[r2SCAN] InGaZnO4 (amorphous), O atom (bonded to 1 In, 1 Ga and 2 Zn; 2.81 Å from the defect) at an O vacancy (charge +2; the missing O was bonded to 3 In and 1 Zn; nearest metals In at 2.2 Å, Zn at 2.3 Å, In at 2.4 Å, In at 2.6 Å and Ga at 3.1 Å) (remark: not checked against measurements; a learned potential made the glass; without the cell's charged background, about 0.2 eV higher per unit of positive charge; with the core hole its sign may differ): initial-state O 1s core-level binding energy shift relative to the O average in the defect-free film = 0.39 eV, initial-state oxygen 1s core-electron binding energy minus that of the same atom without the defect = 0.36 eV